Computed values

Calculations on PtAl₄Si [R3̄m] with optB88-vdW yield a density of states within about 0.2 eV of the Fermi level of 0.300 states/eV per atom.
With HSE03, we obtain for Hf₂Pt₉Sb [P4/mmm] a density of states within about 0.4 eV of the Fermi level of 0.291 states/eV per atom.
Calculations on LaRhCuZn [R3m] with MS-PBEl (remark: doubtful: it includes the strain energy of another functional's geometry) yield an energy of formation of -0.43 eV per atom.
Calculations on a gold-for-titanium substitution (Au_Ti) in Ti₂ZnN MAX phase (1 in 16) with r²SCAN yield a lattice constant a of 3.002 Å, a lattice constant c of 13.53 Å, a mean distance from the doped site to its 3 nearest neighbours of 2.517 Å and a change in volume per atom of 1.474 %.
With GGA-PBEsol, we obtain for Sr₂CaPt₆PdB₂ [P1̄] a density of states within about 0.4 eV of the Fermi level of 0.243 states/eV per atom.
With PET-OMAD-S (machine-learned potential), we obtain for a tungsten-for-vanadium substitution (W_V) in Hf₂VN₃ [P3̄m1] (1 in 4) a substitution energy of 2.11 eV.
With GGA-PBEsol, we obtain for the (001) surface of wolframite-type iron(II) molybdate (4.9 Å film) a net moment of 0.67 μB per atom.
With r²SCAN+SOC, we obtain for Hf₃Zr₂CN₄ [I4mm] a density of states within about 0.4 eV of the Fermi level of 0.262 states/eV per atom.
Calculations on the (110) surface of MgHfIr₂ [Fm3̄m] (6.7 Å film) with r²SCAN yield a surface energy of 2.25 J/m².
Calculations on Co₃PtNi₂ [P3m1] with EAM (force field) yield a volume of 11.7 Å³ per atom.
Calculations on a freestanding sheet of BiRhBr₆ [C2] (1 layer) with HSE06+D3 yield a calculated smallest direct gap of 2.854 eV.
Calculations on a neutral vacancy on the titanium sublattice (V_Ti) (site 2 of 2) in ordered TiCoNiGa₀.₅Al₀.₅ [P4̄m2] (32-atom cell) with GGA-PBEsol yield a density of states within about 0.4 eV of the Fermi level of 0.839 states/eV per atom, a spin polarisation near the Fermi level of 0.10 %, a net spin moment of the cell of 2.715 μB and a largest spin moment on one atom of 0.250 μB.
With HSE, we obtain for a lanthanum-for-titanium substitution (La_Ti) (15-fold site) in Ti₅Ge₃ [P6₃/mcm] (1 in 20) a density of states within about 0.4 eV of the Fermi level of 0.470 states/eV per atom.
With LDA, we obtain for the (010) surface of Sn₂Si₅C [Cm] (9.6 Å film) (remark: doubtful: it includes the strain energy of another functional's geometry) a surface energy of 1.30 J/m².
Calculations on W substituting for Sc in Sc2IrCu [Fm-3m] (1 in 16) with r²SCAN yield a density of states within about 0.4 eV of the Fermi level of 0.588 states/eV per atom.
Calculations on an oxygen-for-fluorine substitution (O_F) in potassium hexafluorophosphate [R3̄] (16.7% O) with GGA-PBEsol yield a net spin moment of the cell of 1 μB and a largest spin moment on one atom of 0.695 μB.
With r²SCAN, we obtain for Sn substituting for Al in YSc2AlO6 [R3] (1 in 4) a substitution energy of 5.27 eV.
Calculations on the (010) surface of Ca₈Mg₂In [Imm2] (8.8 Å film) with HSE03 yield a density of states within about 0.2 eV of the Fermi level of 0.750 states/eV per atom.
With EV93, we obtain for the (110) surface of Rh₅Zn₄Si [P4/mmm] (8.3 Å film) a density of states within about 0.2 eV of the Fermi level of 0.563 states/eV per atom.
Calculations on ScSbSeTe₂ [C2/m] with LDA yield a mean electron mass of 0.66 electron masses.
With GGA-PBEsol, we obtain for K substituting for Sr in SrAu4In [F-43m] (25% K) (remark: doubtful: two programs disagree under PBEsol) a refractive index at 193 nm of 1.288.
With r²SCAN, we obtain for YHfNi2Al4 [Amm2] an energy of formation of -0.64 eV per atom.
Calculations on a neutral vacancy on the chlorine sublattice (V_Cl) in CsAgSnCl₆ [P312] (27-atom cell) with HSE yield a mean outward shift of the defect site's first shell of neighbours of 0.483 Å and a largest shift of a host atom of 1.187 Å.
Calculations on the (010) surface of ordered PbS₀.₂Te₀.₈ [C2/m] (9.0 Å film) with HSEsol+SOC yield an ionization potential of 4.92 eV.